DFT results

Crystal	Theory	Remark	Thermochemical threshold energy at 0 K [eV]
gas-phase ion-pair formation e⁻ + RhCp2 → RhCp⁺ + Cp⁻ + e⁻	r²SCAN-D4//ωB97X-D3(BJ)	not checked against measurements	8.64
gas-phase negative ion formation via e⁻ + InHCl → InH + Cl⁻	ωB97M-V//ωB97X-D3(BJ)	not checked against measurements	-0.87